Calculated properties

Crystal; Case; Method; Remark; Average bond length of 4-fold coordinated O at the negative polar surface [Å]; Mean net atomic charge from Bader analysis for oxygen bonded to 4 cations on the face at the negative end of the polarisation [e]
a free-standing (111) film of 10 cation layers cut from polar orthorhombic (Pca21) Hf0.5Zr0.5O2; polar axis c, Hf and Zr in alternate planes, with 1 × (F⁻ added on the positive face and O replaced by F on the negative face) per 45 Å² cell; r2SCAN+rVV10; not checked against measurements; 2.18; -1.33